According to r²SCAN + T-matrix, Li on C's site in 3C-SiC (F-43m) (charge +1, 2 unpaired electrons, Li relaxed off the site, like an interstitial beside a vacancy) (remark: not checked against measurements; the defect's scattering is probably a little low; a charged defect's resonance can depend on the cell's size; leaves out scattering by the defect's spin or reorientation; rough, as a distortion around the defect is nearly unstable) has a lowest resonant phonon-scattering frequency (sharp or broad, from the scattering phase shifts) of 2.6 THz.